Simulation summary

| Crystal | Symmetry | Case | Functional | Remark | Result |
|---|---|---|---|---|---|
| LiLa2AuO2Se2 | P-4m2 | - | DFT-PBEsol | doubtful | static permittivity 21.9 |
| HfSi3C4 | P-43m | Imm2 order with 50% unlike pairs | DFT-HSE06 | - | onset of strong absorption (10 per μm) 3.497 eV; reflectance at 589 nm 24.65 %; refractive index at 589 nm 2.972; extinction coefficient at 589 nm 0.000; refractive index at 193 nm 2.939; extinction coefficient at 193 nm 1.743 |
| RuCuO3 | R-3 | - | DFT-PBEsol | - | density 6.995 g/cm³; mean distance to the nearest neighbour 1.956 Å; lattice constant a 4.976 Å; lattice constant c 14.12 Å; mean distance from the Ru site to its 6 nearest neighbours 1.979 Å |
| Ti3MnFe2 | P4/mmm | - | optB88-vdW | doubtful: it includes the strain energy of another functional's geometry | energy of formation -0.41 eV per atom |